According to HSE06, Mg₂Ir₅ZnB₂ (P4/mbm, no. 127) (remark: doubtful) has a DOS near EF (about ±0.4 eV) of 0.230 states/eV per atom.
According to r²SCAN, Mn substituting for Ti in TiB2 (P-3m1) (1 in 18) has an energy of substitution of 3.01 eV.
According to HSE12s, a BaSF(100) slab (C2/m, no. 12) (d_slab = 5.9 Å) (remark: doubtful: it includes the strain energy of another functional's geometry) has a surface formation energy of 0.60 J/m^2.
According to LDA, the (010) surface of Al2Si2O7 (C2/m) (8.1 Å film) has an IP of 7.95 eV.